DFT results

[PBEsol on HSE06 geometries] α-alumina, palladium atom occupying an aluminum lattice site, charge 0, spin 1/2, about C1 symmetry: total spin population on the Al atoms = 0.01 electrons, total spin population on the O atoms = 0.43 electrons, total spin population on the Pd atoms = 0.56 electrons
[HSE06] aluminum nitride, nitrogen–zirconium defect pair (Nᵢ–Zr_Al), charge -1, spin 1/2, about C1 symmetry (remark: this charge is never the stable one): total spin population on the Al atoms = 0.07 electrons, total spin population on the N atoms = 0.94 electrons, total spin population on the Zr atoms = -0.01 electrons